According to r²SCAN+rVV10//rev-vdW-DF2, Ir(CH2CHCH2)3* → Ir(CH2CHCH2)2* + CH2CHCH2* on NH-precovered Ir(111) (5.6 NH/nm²) (cell cross-section 1.61 nm^2) (remark: the same calculation in rev-vdW-DF2 missed its lab check on clean surfaces' barriers; the layer has a lower arrangement that the search missed; the search may have missed a lower arrangement of the layer; any barrier to entering the layer is left out; no saddle, and the path may rise further) has an E_a,app along the proposed path (gas-phase reactant as reference) of -0.40 eV.
At the PBEsol ΔSCF on r²SCAN+rVV10 geometries level, a surface O atom (bonded to H and Zn; accepting an H bond from O; 0.6 Å above the adsorbate-free surface's top heavy atom) beside the adsorbed product of the step O-H* + ZrCp(NMe2)3 → O-Zr(C5H5)(NMe2)2* + HNMe2 on hydroxylated wurtzite ZnO(0001), with 5.6 bridging OH per nm² (coverage 0.92 per nm²) (remark: its lab check passed, but had no case like this; the slab has an unscreened polarization field; the slab's own field lowers the top's lines by roughly 0.2 eV against the substrate's; the product may have lower forms) shows an O 1s binding energy (referenced to the vacuum level of the adsorbate-free surface, calibrated to one measured line) of 533.87 eV and a ΔBE(O 1s) vs. the substrate peak of 0.34 eV.
At the ωB97M-V//ωB97X-D3(BJ) level, the gas-phase dissociative electron attachment e⁻ + Cu(acac)(PMe3) → Cu(acac)⁻ + PMe3 (acac: acetylacetonato) (remark: not checked against measurements) shows a thermodynamic threshold energy at 0 K of 1.44 eV.
At the r²SCAN level, the Sn_Co substitutional defect at the Σ11 (113) symmetric [1-10]-tilt grain boundary in fluorite CoSi2 (solute concentration at the boundary of 1 atom/0.94 nm²) (remark: not checked against measurements) shows a lowest segregation energy, referenced to a substitutional site in bulk CoSi2 (negative values favour segregation) of -0.78 eV.
At the rev-vdW-DF2 level, the sublimation Ni2(C8H20O4Sb)4(s) → Ni2(C8H20O4Sb)4(g) (molecular crystal, space group P-1, 1 formula unit per primitive cell) (remark: this method missed its lab check on differences between like compounds; this functional's sublimation energies depend on the pseudopotentials) shows an energy of sublimation in the static-lattice approximation of 262.7 kJ/mol, an approximate solid-to-gas enthalpy change at 298 K (static energy change − 2RT) of 257.8 kJ/mol, an E_coh (relative to isolated molecules at the in-crystal geometry) of 270.7 kJ/mol and an energy change on relaxing an isolated molecule from its crystal geometry of -8.0 kJ/mol.
At the HSE level, the (Ga_Zr + Al_Zr) complex in m-ZrO2 (charge -1, spin 1/2, about C1 symmetry, nucleus: Zr with 7 O at 2.05 to 2.35 Å, 4.89 Å from the atom with the most spin) (remark: this charge is never the stable one; the isotropic part is numerically unsure by about 3 MHz; the isotropic part lacks core polarization) shows a ⁹¹Zr Fermi contact term A_iso of -2.35 MHz.
According to rev-vdW-DF2//r²SCAN+rVV10, the etch reaction CaO(s) + 2 HCl(g) + 2 pyridine(g) → CaCl2(py)2(g) + H2O(g) (py = pyridine) of bulk solid phase of CaO (Fm-3m) (remark: only r2SCAN+rVV10 has a lab check's verdict) has a ΔE_rxn per atom removed (overall reaction) of -1.38 eV.
According to r²SCAN on HSE06 geometries, the Pd_Si defect in beta-Si3N4 (P6_3/m) (charge -1, spin 3/2, about Cs symmetry, nucleus: N with 2 Si at 1.68 Å and 1 Pd at 1.95 Å, 1.95 Å from the atom with the most spin) (remark: the ground state is unsure; in a test radical the isotropic part was over 25% off the all-electron value) has a ¹⁴N isotropic hyperfine coupling constant of 15.2 MHz and an axial part b of the ¹⁴N hyperfine interaction (A∥ = a_iso + 2b) of -3.21 MHz.
According to HSE, vanadium (V, which isn't a vacancy) on La's site in hexagonal La2O3 (P-3m1) (charge 0, spin 1, about C3v symmetry, nucleus: O with 1 V at 1.91 Å and 3 La at 2.51 to 2.57 Å, 1.91 Å from the atom with the most spin, mean of 3 alike) has a ¹⁷O HFC principal value A_ii (lowest in magnitude) of -4.23 MHz, an oxygen-17 hyperfine interaction tensor eigenvalue with the middle absolute value of 6.06 MHz, a principal component of A(¹⁷O) with the largest absolute value of 6.62 MHz and a core-polarization contribution to the ¹⁷O isotropic hyperfine coupling constant of -0.07 MHz.
According to HSE, H-decorated O vacancy near the interface of amorphous SiO2 on amorphous InGaZnO4 (5.6 Å deep in a-SiO2, measured from interface 2) (remark: one site in one model; the passivant doesn't stay bonded at the defect; not checked against measurements) has a binding energy (positive if bound) relative to interstitial H 4.1 Å into the amorphous SiO2, Fermi level at the VBM of amorphous InGaZnO4 of -0.89 eV and a binding energy versus interstitial H 4.1 Å into amorphous SiO2, positive if bound, E_F at the center of the a-InGaZnO4 band gap of -0.89 eV.
At the rev-vdW-DF2//r²SCAN+rVV10 level, the removal of one surface atom as TiBr4(g) on restructured form of adsorbate-free C54-TiSi2(001) after adsorbing 7.7 Br per nm² (1.57 nm^2 surface supercell) (remark: not checked against measurements; a rebuilt layer, which a real surface needn't reach; an upper bound) shows a ΔE_removal at the most favorable site found, with any ligands drawn from the surface of 1.48 eV.
According to r²SCAN with half a core hole, an O atom (neighbours Ga at 1.81 Å (which has 4 O), Zn at 1.87 Å (4 O), Zn at 2.07 Å (5 O); 2.63 Å from the defect) at an O vacancy (charge +2; the missing O was bonded to 2 Ga and 2 Zn; nearest metals Ga at 2.2 Å, Zn at 2.4 Å, Zn at 2.5 Å, Ga at 2.6 Å and Ga at 3.2 Å) in a-GaZnO (Ga:Zn = 1:1) (1 eV broadening applied, energy calibrant: measured ZnO peak) (remark: such values missed their lab check; a learned potential made the glass) has an oxygen K-edge XAS onset (0.25 Mb cross-section threshold) of 531.59 eV, a centroid energy of the O K-edge absorption spectrum between 528 and 548 eV of 538.91 eV, a photon energy of the 1st of 3 absorption maxima at the oxygen K edge of 536.6 eV, an E_peak (O K-edge XAS, 2nd of 3 peaks) of 541.4 eV and a photon energy at the 3rd of 3 O K-edge absorption maxima of 545.7 eV.